homogeneous gas-phase protolytic reaction between SnClF and HF producing SnF2 and HCl | CCSD(T)//ωB97X-D3(BJ) | enthalpy change of the reaction at 298 K 19.1 kJ/mol
oxidative addition IrH(PF3)3(g) + SiH4(g) → IrH2(SiH3)(PF3)3(g) | ωB97M-V//ωB97X-D3(BJ) (remark: this method missed its lab check on transition metals' reaction enthalpies) | enthalpy change of the reaction at 298 K -157.8 kJ/mol | Gibbs free energy of reaction at 100 °C and 1 bar -97.4 kJ/mol | Gibbs free energy of reaction at 200 °C and 1 bar -81.0 kJ/mol | Gibbs free energy of reaction at 300 °C and 1 bar -64.8 kJ/mol | Gibbs free energy of reaction at 400 °C and 1 bar -48.7 kJ/mol
silyl-transfer reaction SiH3N(CH3)2 + Si2Cl6 → SiH3SiCl3 + SiCl3N(CH3)2 in the gas phase | r2SCAN-D4//ωB97X-D3(BJ) (remark: not checked against measurements) | enthalpy change of the reaction at 298 K -36.0 kJ/mol
the gas-phase abstraction RuH2(PF3)4 + OH → RuH(PF3)4 + H2O | PW6B95-D3(BJ)//ωB97X-D3(BJ) (remark: the same calculation in ωB97M-V missed its lab check on transition metals' reaction enthalpies) | enthalpy change of the reaction at 298 K -175.2 kJ/mol
exchange reaction Ti(CH3)3I(g) + Al(CH3)3(g) → Ti(CH3)4(g) + Al(CH3)2I(g) | r2SCAN-D4//ωB97X-D3(BJ) (remark: not checked against measurements) | enthalpy change of the reaction at 298 K 30.6 kJ/mol
homogeneous gas-phase protolytic reaction between RuOF4 and HI producing RuOF3I and HF | PBE0-D3(BJ)//ωB97X-D3(BJ) (remark: the same calculation in ωB97M-V missed its lab check on transition metals' reaction enthalpies) | enthalpy change of the reaction at 298 K -82.4 kJ/mol
gas-phase reaction WF6 + Si(OH)(OSiH3)3 → W(OH)F5 + SiF(OSiH3)3, second reactant: a molecular model of a lone silanol; surface modeled: silica | r2SCAN-D4//ωB97X-D3(BJ) (remark: not checked against measurements) | enthalpy change of the reaction at 298 K -18.7 kJ/mol
homogeneous gas-phase protolytic reaction between SiCl3OCH3 and CH3OH producing SiCl2(OCH3)2 and HCl | PW6B95-D3(BJ)//ωB97X-D3(BJ) | enthalpy change of the reaction at 298 K -25.3 kJ/mol
abstraction reaction Ga(C2H5)3 + CF3 → Ga(C2H4)(C2H5)2 + CHF3 in the gas phase | PW6B95-D3(BJ)//ωB97X-D3(BJ) | enthalpy change of the reaction at 298 K -73.6 kJ/mol
abstraction reaction SiCl(CH3)3 + CH3 → Si(CH3)3 + CH3Cl in the gas phase | ωB97M-V//ωB97X-D3(BJ) | enthalpy change of the reaction at 298 K 148.6 kJ/mol | Gibbs free energy of reaction at 100 °C and 1 bar 143.6 kJ/mol | Gibbs free energy of reaction at 200 °C and 1 bar 142.9 kJ/mol | Gibbs free energy of reaction at 300 °C and 1 bar 142.4 kJ/mol | Gibbs free energy of reaction at 400 °C and 1 bar 142.1 kJ/mol
oxidative addition reaction Ir(Me-amd)(CO)2(g) + HI(g) → IrH(Me-amd)I(CO)2(g), Me-amd: N,N'-dimethylacetamidinate | ωB97M-V//ωB97X-D3(BJ) (remark: this method missed its lab check on transition metals' reaction enthalpies; the path may end in a higher isomer of the product) | enthalpy change of the reaction at 298 K -116.9 kJ/mol | Gibbs free energy of reaction at 100 °C and 1 bar -54.6 kJ/mol | Gibbs free energy of reaction at 200 °C and 1 bar -37.8 kJ/mol | Gibbs free energy of reaction at 300 °C and 1 bar -21.2 kJ/mol | Gibbs free energy of reaction at 400 °C and 1 bar -4.6 kJ/mol
homogeneous gas-phase protolytic reaction between Ta(NH2)3I2 and NH3 producing Ta(NH2)4I and HI | r2SCAN-D4//ωB97X-D3(BJ) (remark: the same calculation in ωB97M-V missed its lab check on transition metals' reaction enthalpies) | enthalpy change of the reaction at 298 K 50.0 kJ/mol
the gas-phase ligand exchange W(CH3)Cl4 + Al(CH3)3 → W(CH3)2Cl3 + Al(CH3)2Cl | PBE0-D3(BJ)//ωB97X-D3(BJ) (remark: not checked against measurements; strong spin-orbit coupling is left out) | enthalpy change of the reaction at 298 K -68.5 kJ/mol
the gas-phase abstraction ScCl3 + GeH3 → ScCl2 + GeH3Cl | PBE0-D3(BJ)//ωB97X-D3(BJ) (remark: the same calculation in ωB97M-V missed its lab check on transition metals' reaction enthalpies) | enthalpy change of the reaction at 298 K 93.1 kJ/mol
gas-phase ligand metathesis Ti(CH3CH(CH3)O)4 + Al(CH3)3 → Ti(CH3CH(CH3)O)3(CH3) + Al(CH3CH(CH3)O)(CH3)2 | PW6B95-D3(BJ)//ωB97X-D3(BJ) (remark: not checked against measurements) | enthalpy change of the reaction at 298 K 13.2 kJ/mol
the gas-phase ligand exchange ReCl5 + SiH(CH3)3 → ReHCl4 + SiCl(CH3)3 | ωB97M-V//ωB97X-D3(BJ) (remark: not checked against measurements; strong spin-orbit coupling is left out) | enthalpy change of the reaction at 298 K -61.3 kJ/mol | Gibbs free energy of reaction at 100 °C and 1 bar -67.8 kJ/mol | Gibbs free energy of reaction at 200 °C and 1 bar -69.5 kJ/mol | Gibbs free energy of reaction at 300 °C and 1 bar -71.1 kJ/mol | Gibbs free energy of reaction at 400 °C and 1 bar -72.8 kJ/mol
gas-phase protolysis MoHCp(CO)3 + HCOOH → Mo(HCOO)Cp(CO)3 + H2 | PW6B95-D3(BJ)//ωB97X-D3(BJ) (remark: the same calculation in ωB97M-V missed its lab check on transition metals' reaction enthalpies) | enthalpy change of the reaction at 298 K 13.1 kJ/mol
homogeneous gas-phase protolytic reaction between GeH3OH and H2O producing GeH2(OH)2 and H2 | PBE0-D3(BJ)//ωB97X-D3(BJ) | enthalpy change of the reaction at 298 K -28.9 kJ/mol
the gas-phase ligand exchange PtH(CH3)(CO)2 + SiH4 → PtH2(CO)2 + SiH3CH3 | CCSD(T)//ωB97X-D3(BJ) (remark: not checked against measurements) | enthalpy change of the reaction at 298 K -43.3 kJ/mol
homogeneous gas-phase protolytic reaction between Mo(NH2)3Cl2 and NH3 producing Mo(NH2)4Cl and HCl | PBE0-D3(BJ)//ωB97X-D3(BJ) (remark: the same calculation in ωB97M-V missed its lab check on transition metals' reaction enthalpies) | enthalpy change of the reaction at 298 K 79.1 kJ/mol
exchange reaction WH2Br3(g) + SiH4(g) → WH3Br2(g) + SiH3Br(g) | CCSD(T)//ωB97X-D3(BJ) (remark: not checked against measurements; strong spin-orbit coupling is left out) | enthalpy change of the reaction at 298 K 36.1 kJ/mol
gas-phase abstraction step Al(CH3CH(CH3)O)(CH3)2 + Br → Al(CH3C(CH3)O)(CH3)2 + HBr | r2SCAN-D4//ωB97X-D3(BJ) | enthalpy change of the reaction at 298 K -2.1 kJ/mol
homogeneous gas-phase protolytic reaction between Ru(NH2)Cl3 and NH3 producing Ru(NH2)2Cl2 and HCl | PBE0-D3(BJ)//ωB97X-D3(BJ) (remark: the same calculation in ωB97M-V missed its lab check on transition metals' reaction enthalpies) | enthalpy change of the reaction at 298 K 10.2 kJ/mol
gas-phase abstraction reaction of Br atoms with SiH(CH3)3 to give SiH(CH2)(CH3)2 and HBr | r2SCAN-D4//ωB97X-D3(BJ) | enthalpy change of the reaction at 298 K 40.0 kJ/mol
the gas-phase ligand exchange NiCl2 + SiH2Cl2 → NiHCl + SiHCl3 | r2SCAN-D4//ωB97X-D3(BJ) (remark: not checked against measurements) | enthalpy change of the reaction at 298 K 62.6 kJ/mol
the gas-phase oxidative addition IrCl(CO)2 + HI → IrHClI(CO)2 | PBE0-D3(BJ)//ωB97X-D3(BJ) (remark: the same calculation in ωB97M-V missed its lab check on transition metals' reaction enthalpies) | enthalpy change of the reaction at 298 K -126.3 kJ/mol
exchange reaction RuF5(g) + Al(C2H5)3(g) → Ru(C2H5)F4(g) + Al(C2H5)2F(g) | r2SCAN-D4//ωB97X-D3(BJ) (remark: not checked against measurements) | enthalpy change of the reaction at 298 K -307.3 kJ/mol
oxidative addition reaction Rh(acac)(CO) + GeH4 → RhH(GeH3)(acac)(CO) in the gas phase, acac: acetylacetonate | PBE0-D3(BJ)//ωB97X-D3(BJ) (remark: the same calculation in ωB97M-V missed its lab check on transition metals' reaction enthalpies) | enthalpy change of the reaction at 298 K -160.6 kJ/mol
gas-phase CH3CH2I oxidative addition to Ir(Me-amd)(CO) (product Ir(Me-amd)(C2H5)I(CO)), Me-amd: N,N'-dimethylacetamidinate | ωB97M-V//ωB97X-D3(BJ) (remark: this method missed its lab check on transition metals' reaction enthalpies) | enthalpy change of the reaction at 298 K -241.8 kJ/mol | Gibbs free energy of reaction at 100 °C and 1 bar -168.8 kJ/mol | Gibbs free energy of reaction at 200 °C and 1 bar -148.7 kJ/mol | Gibbs free energy of reaction at 300 °C and 1 bar -128.6 kJ/mol | Gibbs free energy of reaction at 400 °C and 1 bar -108.7 kJ/mol
the gas-phase protolysis Si(NH2)(OCH3)3 + NH3 → Si(NH2)2(OCH3)2 + CH3OH | r2SCAN-D4//ωB97X-D3(BJ) | enthalpy change of the reaction at 298 K 45.9 kJ/mol
gas-phase addition of N2H4 to CrO2Cl2 to form CrO(NH2NH)(OH)Cl2 | ωB97M-V//ωB97X-D3(BJ) (remark: not checked against measurements; spin-contaminated; hybrids probably favor this open-shell state too much) | enthalpy change of the reaction at 298 K -135.3 kJ/mol | Gibbs free energy of reaction at 100 °C and 1 bar -76.8 kJ/mol | Gibbs free energy of reaction at 200 °C and 1 bar -61.3 kJ/mol | Gibbs free energy of reaction at 300 °C and 1 bar -46.1 kJ/mol | Gibbs free energy of reaction at 400 °C and 1 bar -31.2 kJ/mol
gas-phase ligand exchange MoCp2Cl2 + Al(CH3)3 → Mo(CH3)Cp2Cl + Al(CH3)2Cl | PW6B95-D3(BJ)//ωB97X-D3(BJ) (remark: not checked against measurements) | enthalpy change of the reaction at 298 K -48.6 kJ/mol